| Compound | Method | Common logarithm of the number of holes per cubic centimeter | log₁₀ of the concentration of compensating charges in cm⁻³ | Supersaturation Δμ [eV] |
|---|---|---|---|---|
| 4H-SiC crystal grown at 2175 °C (anion share 1) with Al incorporated at 10^20 cm⁻³ | VASP (PBEsol with hybrid band edges) | 17.61 | 17.43 | -0.262 |